crystal & symmetry & method & Fe 3d contribution to N(E$_{F}$) in states per eV per Fe atom & Al 3p contribution to N(E$_{F}$) in states per eV per Al atom & Ge 4s contribution to N(E$_{F}$) in states per eV per Ge atom & Ge 4p contribution to N(E$_{F}$) in states per eV per Ge atom \\
\hline
Al2 Fe3 Ge1 & P6$_{3}$/mmc & DFT (r2SCAN) & 0.49 & 0.10 & 0.008 & 0.15 \\